First-principles data

DFT-r2SCAN gives the (110) facet of Ni<sub>3</sub>InAl<sub>2</sub> [P4/mmm] (8.3 Å film) an average distance from each atom to its closest neighbor of 2.447 Å, a distance between the top and bottom atomic planes of the slab of 6.811 Å and a minimum distance between any two atoms of 2.352 Å.
PET-OMAD-S (machine-learned potential) gives the (10-10) facet of PtAg [P-3m1] (9.6 Å film) (remark: doubtful: the cells may differ in a second way, such as a distortion that only some of them made, so their differences needn't come from the stated change) a γ<sub>surf</sub> of 1.25 J/m².
DFT-r2SCAN predicts that a neutral Pd-on-In antisite in Zr3Pd2In [P4/mmm] (24-atom cell, from the pure elements) has a formation energy E<sub>f</sub> of 0.20 eV.
DFT-PBEsol gives molybdenum substituting for tungsten (Mo<sub>W</sub>) in V<sub>6</sub>WGe [Pm-3] (1 in 4) a density of states within about 0.4 eV of the Fermi energy of 0.929 states/eV per atom.
DFT-HSE06 predicts that tantalum substituting for molybdenum (Ta<sub>Mo</sub>) in perovskite CaMoO<sub>3</sub> (1 in 8) (remark: doubtful: the cell isn't fully relaxed) has a density of states within about 0.4 eV of the Fermi energy of 0.196 states/eV per atom.
DFT (LDA) gives chromium substituting for molybdenum (Cr<sub>Mo</sub>) (6-fold site) in HfMoCN [P31m] (16.7% Cr) a density of states within about 0.4 eV of the Fermi energy of 0.454 states/eV per atom.
DFT-PBEsol predicts that the (010) surface of Na5InO4 [Pmmn] (15.2 Å film) has a γ<sub>surf</sub> of 0.72 J/m².
DFT-HSE06 predicts that cadmium substituting for indium (Cd<sub>In</sub>) (12-fold site) in CoIn<sub>4</sub> [R-3m] (1 in 28) has a density of states within about 0.4 eV of the Fermi energy of 0.336 states/eV per atom.